We ran r2SCAN+rVV10 on Si substituting for Bi in NiBiF5 (C2/c) (1 in 4) (remark: not the ground state) and found that its net spin magnetic moment per cell is 7 μ_B and its largest on-site spin moment is 1.698 μ_B.
We ran r2SCAN+D3(BJ) on the neutral point defect V(Ca) in Ca2CdI6 (#12) (27 atoms/cell) and found that its net spin magnetic moment per cell is 2 μ_B and its largest on-site spin moment is 0.361 μ_B.
We ran DFT-PBEsol on the point defect Ga(Mg) (site 1 of 2) in Mg3MoN4 (#31) (1 out of 12) and found that its net spin magnetic moment per cell is 0.991 μ_B and its largest on-site spin moment is 0.173 μ_B.
When the neutral point defect Al(Sb) (site 3 of 3) in InAl5As3Sb3 (#156) (36 atoms/cell) is calculated with GAM (remark: doubtful: the moment doesn't fit the electron count, so bands are partly filled on this k-mesh), the net spin magnetic moment per cell is 0.667 μ_B and the largest on-site spin moment is 0.053 μ_B.
When the neutral point defect V(Ga) in Mn2FeGa (#123) (32 atoms/cell) is calculated with DFT-PBEsol (remark: doubtful), the net spin magnetic moment per cell is 46.62 μ_B.
When Lu substituting for Mg (4-fold site) in Mg3BN3 (P63/mmc) (1 in 24) is calculated with AM05+U (remark: doubtful), the net spin magnetic moment per cell is 0.556 μ_B and the largest on-site spin moment is 0.014 μ_B.
We ran DFT-PBEsol on Cd substituting for Si in B20 CoSi (P213) (1 in 16) (remark: doubtful: the moment doesn't fit the electron count, so bands are partly filled on this k-mesh) and found that its net spin magnetic moment per cell is 0.586 μ_B and its largest on-site spin moment is 0.063 μ_B.
We ran DFT (LDA) on the point defect In(Mo) (site 3 of 3) in ordered W0.25Mo0.75SeTe (#25) (1 out of 6) (remark: doubtful) and found that its net spin magnetic moment per cell is 0.001 μ_B and its largest on-site spin moment is 0.000 μ_B.